First-principles data

| formula | symmetry | system | theory | remark | result |
|---|---|---|---|---|---|
| Be<sub>3</sub>ZnTe<sub>4</sub> | P-43m, no. 215 | Ga-for-Be substitution, substituted fraction x = 1/12 | SOGGA | doubtful: it includes the strain energy of another functional's geometry | substitution energy 1.24 eV |
| Rb<sub>4</sub>IrO<sub>4</sub> | C2/m, no. 12 | - | PBEsol | - | bulk modulus 29 GPa |
| Sr<sub>2</sub>CuO<sub>3</sub> | Immm, no. 71 | vanadium-for-Sr substitution, substituted fraction x = 1/10 | vdW-DF-C09 | doubtful: it includes the strain energy of another functional's geometry | substitution energy 1.81 eV |
| ScZrSi | P31m, no. 157 | Al-for-Si substitution (next to 6 Sc and 3 Zr), substituted fraction x = 1/18 | r2SCAN | - | substitution energy 1.64 eV |
| ZnHg<sub>3</sub>V<sub>4</sub>O<sub>14</sub> | C2, no. 5 | - | PBEsol | - | median energy of the optical transitions 5.194 eV |
| BaSr<sub>3</sub>Cu<sub>2</sub>As<sub>2</sub>O<sub>2</sub> | Pm, no. 6 | - | r²SCAN+rVV10 | - | electron effective mass 0.88 m_e |
| Mg<sub>2</sub>GaPN<sub>4</sub> | Pmn2<sub>1</sub>, no. 31 | - | MGGAC | - | electron effective mass 0.33 m_e |
| Fe3Co3Ni4 | P3m1 | Ru substituting for Fe (site 3 of 3), 11.1% Ru | PBEsol | - | density of states within about 0.4 eV of the Fermi level 1.190 states/eV per atom; spin polarisation near the Fermi level -34.37 %; net spin moment of the cell 40.89 μB; largest spin moment on one atom 2.337 μB |